| Compound | Symmetry | Theory | Result |
|---|---|---|---|
| AuKS | Cmcm, No. 63 | r²SCAN | shear modulus (Hill average) 8.48 GPa; Young's modulus (Hill average) 22.08 GPa; Poisson's ratio (Hill average) 0.302; longitudinal speed of sound in a polycrystal 2.358 km/s; transverse speed of sound in a polycrystal 1.255 km/s |
| CdZnAgTi | P4mm, No. 99 | PET-OMAD-S (machine-learned potential) | shear modulus (Hill average) 40.12 GPa; Young's modulus (Hill average) 106.5 GPa; elastic constant C11 143.2 GPa; elastic constant C12 81.65 GPa; elastic constant C13 87.20 GPa; elastic constant C33 129.6 GPa |
| AgAsN2 | I-42d | HSE06 | shear modulus (Hill average) 57.01 GPa; Young's modulus (Hill average) 151.4 GPa; elastic constant C11 217.7 GPa; elastic constant C12 103.2 GPa; elastic constant C13 123.8 GPa; elastic constant C33 183.8 GPa |
| Tl3ClBr2 | P-3m1, No. 164 | GGA-PBEsol | shear modulus (Hill average) 7.34 GPa; Young's modulus (Hill average) 19.80 GPa; elastic constant C11 31.63 GPa; elastic constant C12 13.91 GPa; elastic constant C13 19.64 GPa |
| ZnCa2O3 | Immm, No. 71 | rigid-ion Morse (force field) | shear modulus (Hill average) 65.41 GPa; Young's modulus (Hill average) 167.7 GPa; Poisson's ratio (Hill average) 0.282; longitudinal speed of sound in a polycrystal 7.000 km/s; transverse speed of sound in a polycrystal 3.857 km/s; elastic Debye temperature 556.2 K |
| GaY3Se2 | Immm, No. 71 | PET-OMAD-S (machine-learned potential) | shear modulus (Hill average) 37.95 GPa; Young's modulus (Hill average) 96.47 GPa; Poisson's ratio (Hill average) 0.271; longitudinal speed of sound in a polycrystal 4.575 km/s; transverse speed of sound in a polycrystal 2.565 km/s; elastic Debye temperature 295.8 K |
| Ga3Ru2La | P6/mmm, No. 191 | PET-MAD-S 1.6 (machine-learned potential) | shear modulus (Hill average) 50.42 GPa; Young's modulus (Hill average) 132.0 GPa; elastic constant C11 148.9 GPa; elastic constant C12 73.95 GPa; elastic constant C13 98.76 GPa; elastic constant C33 239.9 GPa |
| B3As2Sb | P3m1, No. 156 | PET-OMAD-S (machine-learned potential) | shear modulus (Hill average) 88.24 GPa; Young's modulus (Hill average) 212.6 GPa; elastic constant C11 246.3 GPa; elastic constant C12 58.35 GPa; elastic constant C13 49.14 GPa; elastic constant C33 273.6 GPa |